At the RPBE on rescaled rev-vdW-DF2 geometries level, interstitial F in the subsurface of Ni/Si-terminated NiSi(111) (axes b < a < c, 1.3 F atoms/nm², most stable site up to 2.15 Å deep) (remark: the same calculation in rev-vdW-DF2 missed its lab check on pure metals; a host atom moved far off its site; metastable, as a structure with a displaced host atom lies lower) shows an energy of absorption per F atom from HF gas, releasing ½ H₂ gas (negative for exothermic uptake) of 2.08 eV and a ΔE relative to on-surface F of 3.68 eV.

At the BEEF-vdW on rescaled rev-vdW-DF2 geometries level, interstitial N in the subsurface of Al/Ni-terminated NiAl(110) (N: 1.4 at./nm², strongest-binding site 2.15–4.3 Å deep) (remark: the same calculation in rev-vdW-DF2 missed its lab check on pure metals) shows an incorporation energy of N with μ_N = E(NH₃) − 3/2 E(H₂) (gas-phase molecules, negative when exothermic) of 2.32 eV and a ΔE relative to on-surface N of 1.57 eV.

At the rev-vdW-DF2 level, interstitial O in the subsurface of Co/Si-terminated CoSi(100) (O: 1.3 at./nm², strongest-binding site ≤ 2.15 Å deep) (remark: this method missed its lab check on pure metals; the clean slab may be magnetic) shows an O incorporation energy referenced to gaseous H₂O minus H₂ (negative means exothermic) of 2.19 eV.

According to RPBE on rescaled rev-vdW-DF2 geometries, atomic carbon incorporated interstitially just below the (101̄0)-oriented Ru surface (C: 1.4 at./nm², strongest-binding site ≤ 2.15 Å deep) (remark: the same calculation in rev-vdW-DF2 missed its lab check on pure metals) has an absorption energy E_abs (C from gaseous CH₄ minus 2 H₂, negative values exothermic) of 2.51 eV and a ΔE relative to on-surface C of 0.74 eV.

According to RPBE on rescaled rev-vdW-DF2 geometries, subsurface interstitial Cl under the Al-terminated RuAl(100) surface (1.4 Cl atoms/nm², most stable site 2.15 to 4.3 Å deep) (remark: the same calculation in rev-vdW-DF2 missed its lab check on pure metals) has an energy of absorption per Cl atom from HCl gas, releasing ½ H₂ gas (negative for exothermic uptake) of 5.97 eV and a ΔE relative to on-surface Cl of 7.65 eV.

At the rev-vdW-DF2 level, subsurface interstitial F under the Si-terminated tetragonal MoSi2(112) surface (1.2 F atoms/nm², most stable site 2.15 to 4.3 Å deep) (remark: this method missed its lab check on pure metals) shows an energy of absorption per F atom from HF gas, releasing ½ H₂ gas (negative for exothermic uptake) of 4.17 eV and a ΔE relative to on-surface F of 5.93 eV.

According to BEEF-vdW on rescaled rev-vdW-DF2 geometries, subsurface carbon occupying an interstitial position in Si-terminated TaSi₂(101̄2) (C: 1.0 at./nm², strongest-binding site 2.15–4.3 Å deep) (remark: the same calculation in rev-vdW-DF2 missed its lab check on pure metals) has an absorption energy E_abs (C from gaseous CH₄ minus 2 H₂, negative values exothermic) of 4.30 eV and a ΔE relative to on-surface C of 2.34 eV.

At the r²SCAN+rVV10 on rescaled rev-vdW-DF2 geometries level, subsurface interstitial F under the Al-terminated γ-TiAl(110) surface (indices of the four-atom cell, 1.5 F atoms/nm², most stable site 2.15 to 5 Å deep) (remark: the same calculation in rev-vdW-DF2 missed its lab check on pure metals; the slab may have a lower magnetic state) shows an energy of absorption per F atom from HF gas, releasing ½ H₂ gas (negative for exothermic uptake) of 0.85 eV and a ΔE relative to on-surface F of 2.46 eV.